Simulation summary

tetragonal Co2 Cu1 Pt3(1 1 0) surface (space group P4/mmm), 7.6 Å film / GGA-PBEsol / surface energy 2.43 J/m2
Ti2InGa (space group P4/mmm), (110) surface, 8.1 Å film / r²SCAN / surface energy 1.47 J/m2
tetragonal Br1 Cl5 Cs2 Os1(1 0 0) surface (space group I4mm), 3.6 Å film / r²SCAN (remark: doubtful: the reference from which the result counts may be unsound) / surface energy 0.13 J/m2
hexagonal In3 Rh1 Sc3 Sn2(101̄0) surface (space group P6̄2m), 6.3 Å film / r2SCAN+SOC (remark: doubtful: it includes the strain energy of another functional's geometry) / surface energy 0.86 J/m2